Within DFT-PBEsol, Sn3Ga3CaSr2H3 (R3) (in the unit cell of Sr2CaGa3Ge3H3) is found to have a lowest optical phonon frequency at Γ (imaginary shown as negative) of 72.36 cm-1.
ordered Mg0.25Zn0.75O (Cm) (under biaxial strain of +2.4% in the (100) plane) was studied in DFT-PBEsol, where its unit cell dimension a equals 11.60 Å, its cell length b equals 3.328 Å, its lattice constant c equals 5.736 Å, its mass density equals 4.908 g/cm³, its average nearest-neighbor distance equals 1.983 Å and its shortest Zn–neighbor distance in the first coordination shell equals 1.974 Å.
B3SbN2As2 (P3m1) (in the unit cell of B3AlN2As2) was studied in DFT-PBEsol, where its theoretical energy gap equals 0.00 eV.
Hf2WMo3N6 (P3m1) (-2.25% biaxial strain in the (0001) plane) was studied in PET-OMAD-S (machine-learned potential), where its average volume per atom equals 10.1 Å³ per atom.
ordered TiPtSi0.5Ge0.5 (P-4m2) (under uniaxial strain of -1.2% in the [100] direction) was studied in PET-OMAD-S (machine-learned potential), where its average volume per atom equals 16.9 Å³ per atom.
Within DFT-PBEsol, InZr2Se3 (P-3m1) (remark: doubtful: it includes the strain energy of another functional's geometry) is found to have an E_f of -1.03 eV per atom.
MgZnSn2O6 (R3) (+2.4% biaxial strain in the (0001) plane, other dimensions held) was studied in PBE+D3(BJ) (remark: doubtful: the cell isn't fully relaxed), where its strain energy per atom equals 15.43 meV per atom and its mean in-plane stress σ∥ (positive = tensile) equals 8.407 GPa.
Se (Pmc21) (under an applied pressure of 4 GPa) was studied in DFT-PBEsol (remark: doubtful), where its average electron speed at the Fermi level equals 12.52 10⁵ m/s.
Within DFT-PBE, In3GaSb4 (Cm) is found to have a bulk modulus B of 38 GPa.
PtSnSe4 (P2/m) was studied in vdW-DF2 (remark: doubtful), where its electronic density of states near the Fermi level (within about 0.2 eV) equals 0.074 states/eV per atom.
Fe2CoPd2 (I4mm) was studied in PET-OMat-S (machine-learned potential), where its GH equals 49.27 GPa, its modulus of elasticity (Hill average) equals 133.7 GPa, its C11 equals 231.0 GPa, its C12 equals 72.82 GPa, its C13 equals 156.4 GPa and its C33 equals 202.6 GPa.
ordered Ba0.5Sr0.5MnO3 (P63/mmc) (under biaxial strain of +1% in the (0001) plane) was studied in DFT-PBEsol (remark: not the ground state), where its (0001) out-of-plane strain equals -0.505 %.
ordered Cd0.5Zn0.5S0.75Se0.25 (P3m1) was studied in RPBE, where its E_f equals -0.68 eV per atom.
Within DFT-PBEsol, AlSc2N3 (P-3m1) (under uniaxial strain of -1.2% in the [0001] direction) (remark: doubtful: the gap is so narrow that the bands may be inverted) is found to have a hole effective mass mh* harmonically averaged over directions of 0.425 m0.
TlS2VO8 (P-1) was studied in DFT (r2SCAN), where its maximum local spin moment equals 1.860 μ_B.
Within DFT-PBEsol, ordered In0.5Ga0.5As0.5Sb0.5 (Pmm2) (remark: without LO-TO splitting) is found to have a highest-frequency Γ mode without LO–TO splitting of 222 cm-1.
CuInO2 (P4mm) (at 3 GPa) was studied in DFT-PBEsol (remark: doubtful), where its volumetric change equals -4.237 %.
Within PET-OMat-S (machine-learned potential), cubic perovskite TlGeI3 (remark: without LO-TO splitting) is found to have a highest-frequency Γ mode without LO–TO splitting of 59 cm-1.
Ni3Pt2Fe4Mn (Pm) was studied in MACE-MPA-0 (machine-learned potential), where its lowest optical phonon frequency at Γ (imaginary shown as negative) equals 77.69 cm-1.
Within DFT-PBEsol, NbTaHfN3 (Imm2) is found to have a theoretical energy gap of 0.00 eV.
Sn2ZnGeO4 (Cm) (under an applied pressure of 8 GPa) was studied in GW (G₀W₀@PBEsol), where its theoretical energy gap equals 1.73 eV.
Hf2In2O7 (C2/m) was studied in DFT-PBEsol, where its mass density equals 7.055 g/cm³, its average nearest-neighbor distance equals 1.985 Å, its unit cell dimension a equals 6.753 Å, its cell length b equals 9.033 Å, its lattice constant c equals 5.469 Å and its conventional unit-cell parameter β equals 99.66 deg.
In2NiLa (Cmmm) (+2.25% shear, axes [001] and [100]) was studied in DFT-PBEsol, where its average nearest-neighbor distance equals 2.734 Å, its shortest In–neighbor distance in the first coordination shell equals 2.503 Å and its longest In–neighbour distance in the first coordination sphere equals 2.795 Å.
ferroelectric NbLiO3 (under biaxial strain of +1.5% in the (0001) plane) was studied in RPBE, where its hole effective mass mh* harmonically averaged over directions equals 2.401 m0, its strain energy per atom equals 2.512 meV per atom and its mean in-plane stress σ∥ (positive = tensile) equals 2.590 GPa.
Sn2Mg5O7 (C2/m) was studied in DFT-PBEsol, where its average volume per atom equals 12.3 Å³ per atom.
Within LAK, K5PS4Cl2 (Amm2) (remark: doubtful) is found to have a hole effective mass mh* harmonically averaged over directions of 2.368 m0.
Within DFT-PBEsol, Cs2S3 (Cmc21) (in the unit cell of Cs2Se3) is found to have an average nearest-neighbor distance of 2.619 Å and an average first-shell bond length around the S site of 2.085 Å.
ordered Hf0.25Ti0.75O2 (Pmmm) was studied in vdW-DF-C09, where its hole effective mass mh* harmonically averaged over directions equals 2.212 m0.
Within HSE06@PBE, a sheet of Bi4SeTe5 is found to have a theoretical energy gap of 1.39 eV.
Within DFT-PBE, HfTi2CN2 (I4/mmm) is found to have a unit cell dimension a of 3.135 Å, a lattice constant c of 13.03 Å, a mass density of 8.153 g/cm³ and an average nearest-neighbor distance of 2.126 Å.
Within PET-OMat-S (machine-learned potential), rhombohedral Sb (R-3m) (at 1.5 GPa) is found to have a lowest optical phonon frequency at Γ (imaginary shown as negative) of 106.7 cm-1.
SnHgEr (F-43m) was studied in SevenNet-0 (machine-learned potential), where its longitudinal sound velocity vl (polycrystalline) equals 2.618 km/s, its vt (polycrystal) equals 0.688 km/s and its Debye temperature from elastic constants equals 77.77 K.